Within HISS, STHs (O-O peroxide defect, q = +2) in a-In-Ga-O (In/Ga = 3/1) (arithmetic mean over sites at the VB maximum) (remark: a learned potential made the glass; not checked against measurements, and a related check on crystals missed) is found to have an E_CBM - E(+2/0) of 1.59 eV and an E(+2/0) - E_VBM of 1.62 eV.
Within r2SCAN-D4/SMD//B3LYP-D4, In–O bond scission in aqueous In(OH)₂(H₂O)-OIn(OH)₂(H₂O), a molecular model of In₂O₃, by H2O with the aid of NH₃ (3 extra explicit H2O, [etchant] = 1 M, hydrolysis pathway) (remark: this method missed its lab check; the change with temperature is unreliable; the metal has fewer neighbors than in many solids, so may react far more easily than its film; the metal may hold too few waters; ωB97M-V's barriers on metals are below measured ones; forms with a further bridge, which can be much lower, were left out) is found to have a log10(k_Eyring/s⁻¹) per bond at 80 °C with 1 mol/L etchant of 7.1.
the gas-phase dissociative electron attachment e⁻ + HNiPr2 → NiPr2⁻ + H (parent molecule: diisopropylamine) was studied in r2SCAN-D4//ωB97X-D3(BJ) (remark: not checked against measurements), where its E_th (thermochemical, 0 K) equals 3.07 eV.
A Na interstitial defect (Naᵢ) in O₂Zr (Pca2₁) was studied in HSE06 (remark: this charge state isn't settled), where its Na–O nearest-neighbour bond length for charge +1 equals 2.01 Å and its Na–O nearest-neighbour bond length for charge -1 equals 2.02 Å.
Within ωB97M(2)//PBE0-D3(BJ), the gas-phase reaction [IrCl(PF3)2]2 → 2 IrCl(PF3)2 (remark: not checked against measurements) is found to have a heat of dissociation at 298 K of 229.8 kJ mol⁻¹.
Within transition-state theory on HSE06-D3(BJ)//r2SCAN+rVV10, the etch step (*Si)2Ge(OH)2 + H2O(g) + H2O(g) → (*Si)Ge(OH)3 + *SiH + H2O(g) (H2O breaking the Ge-Si back bond, with a second H2O as the proton's relay; once the site has reacted with 1 H2O) on (2×1)-reconstructed Si₀.₅Ge₀.₅(100) surface with each dimer atom terminated by one hydrogen atom (at the Ge atom initially bonded to two O (1.79, 1.81 Å) and two Si (2.40, 2.41 Å), 2.40 Å bond cleaved, 1.22 nm² surface cell) (remark: r2SCAN+rVV10 missed its lab check on barriers; one random arrangement of the alloy) is found to have a common logarithm of the rate coefficient in s⁻¹ for crossing the barrier from the adsorbed state at 25 °C of -25.3, a common logarithm of the rate coefficient in s⁻¹ for crossing the barrier from the adsorbed state at 250 °C of -9.5 and a common logarithm of the rate coefficient in s⁻¹ for crossing the barrier from the adsorbed state at 600 °C of -1.1.
HN(CH₃)₂ adsorbed on the Ni(111) surface was studied in optB88-vdW//rev-vdW-DF2 (remark: the same calculation in rev-vdW-DF2 missed its lab check on binding energies), where its adsorption Gibbs free energy ΔG_ads(T, p) at T = 200 °C and p = 10 Pa, harmonic approximation equals 0.05 eV, its adsorption Gibbs free energy ΔG_ads(T, p) at T = 300 °C and p = 10 Pa, harmonic approximation equals 0.30 eV and its adsorption Gibbs free energy ΔG_ads(T, p) at T = 400 °C and p = 10 Pa, harmonic approximation equals 0.56 eV.
The reaction O-H* + SiMe(NMe2)3 → O-SiMe(NMe2)2* + HNMe2 (SiMe(NMe2)3 = tris(dimethylamino)(methyl)silane) on amorphous HfO₂ with 6.7×10¹⁴ OH/cm² (1.19 nm² supercell, gas pressure 10 Pa) was studied in transition-state theory on rev-vdW-DF2//r2SCAN+rVV10 (remark: not checked against measurements; one patch of a glass that a learned potential made), where its E_a for desorption of the gaseous product (Arrhenius, 250 °C) equals 0.39 eV and its log10 of the rate coefficient for desorption of the gaseous product in s⁻¹ at 250 °C equals 12.2.